{"formula": "C4H22Cl3NdO10", "sg": "P-1", "xc": "r2SCAN+rVV10", "electron mass in a direction 21° away from the perpendicular to the b–c plane [m_e]": 0.58, "electron effective mass at 15° from [1−11] [m_e]": 0.71, "electron effective mass at 10° from [111] [m_e]": 0.77}
{"formula": "LaHoS3", "sg": "P2_1/m", "xc": "r2SCAN shifted to the HSE06 gap", "static index of refraction (electronic only)": 2.56, "electronic dielectric constant": 6.55, "refractive index at a wavelength of 589 nm": 2.76, "long-wavelength Δn": 0.016, "birefringence Δn at 589 nm": 0.026, "direct absorption edge (α = 1 μm⁻¹) [eV]": 2.42}
{"formula": "VMoSb4", "sg": "Cm", "xc": "r2SCAN meta-GGA", "second-order elastic constant C44 [GPa]": 86.0, "second-order elastic constant C55 [GPa]": 69.0, "second-order elastic constant C66 [GPa]": 61.0, "second-order elastic constant C15 [GPa]": 10.7, "second-order elastic constant C25 [GPa]": 9.9, "second-order elastic constant C35 [GPa]": -2.6}
{"formula": "Ga3Al13", "sg": "Amm2", "xc": "r2SCAN meta-GGA", "modulus of rigidity [GPa]": 27.7, "Young's modulus [GPa]": 75.1, "lateral contraction ratio ν": 0.35, "ρ_calc [g/cc]": 3.61, "bulk modulus [GPa]": 85.6, "universal anisotropy factor AU": 0.21}